Calculated properties

Within LDA, trigonal ordered SnPbS0.5Se1.5 (space group P3m1) (at 1.5 GPa) is found to have an effective mass of electrons of 0.21 m0.

rocksaline MgWN2 (under biaxial strain of +1% in the (0001) plane) was studied in HSE06 (remark: doubtful: two programs disagree under PBEsol), where its effective mass of electrons equals 0.40 m0.

monoclinic Ag3PTe2S2 (space group Pc) was studied in PBEsol, where its effective mass of electrons equals 0.18 m0.

Within PBEsol, monoclinic BaZnGeS4 (space group P21/m) (remark: doubtful) is found to have an effective mass of electrons of 0.63 m0.

tetragonal ordered Cs0.5Rb0.5BaP (space group P-4m2) was studied in PBEsol, where its effective mass of electrons equals 0.27 m0.

orthorhombic ordered Mg0.5Cd0.5S0.75Se0.25 (space group Cmm2) was studied in GAM, where its effective mass of electrons equals 0.21 m0.

IrN2 (space group P21/c) (-0.75% biaxial strain in the (100) plane) was studied in TM, where its effective mass of electrons equals 1.55 m0.

tetragonal MgCu2I4 (space group I-42m) was studied in MS0, where its effective mass of electrons equals 0.25 m0.